Sc2ZrTaN4 [P2/m, No. 10], [001] axis strained uniaxially by +0.75%
functional: DFT (PBEsol)
V/N: 11 A^3/atom